Computed values

Crystal & Space group & System & Theory & Result \\
\hline
Pb₂K₂O₃ & I2₁3 & (310) facet & r²SCAN+rVV10 & specific surface energy 0.58 J m-2 \\
perovskite MoCaO₃ & - & bands: r2scan, kelvin: 600 & r²SCAN+DMFT on the frontier bands at 600 K, paramagnetic & paramagnetic gap from DMFT on the frontier bands 0.0 eV \\
IrSbTe & P2₁3 & - & HSE06+D3 & B (HSE06) 159 GPa; modulus of rigidity from HSE06 101 GPa; modulus of elasticity (HSE06) 250 GPa; average elastic wave velocity v_m 3.273 km/s; modulus of rigidity for the most compliant shear plane and direction 88.1 GPa \\
La4Mo2O11 & P42/n & - & DFT-r2SCAN & atomic volume 14.1 Å³ per atom \\
wurtzite BP & P63mc & - & the relaxation of a second structure type (r²SCAN+rVV10) & DFT energy gap change upon transition to the B1 (rock-salt) phase -1.13 eV; relative volume change on going to the rocksalt phase -13.6 % \\
Nb₃TiO₆ & R3̄ & - & DFT-r2SCAN & mean Li half-cell voltage on discharge to 0.05 V 0.69 V; gravimetric Li capacity (0.05 V lower cut-off) 719 mAh/g; volume change on Li uptake down to 0.05 V 58 % \\
Li2Ta3N5 & C2/m & (20-1) surface & DFT-r2SCAN & specific surface energy 1.33 J m-2 \\
KScSiO4 & P31c & - & DFT-r2SCAN & theoretical density 2.51 g cm⁻³; decomposition energy ΔE_d (compound minus competing phases) 73 meV/atom; cohesive energy 6.06 eV per atom \\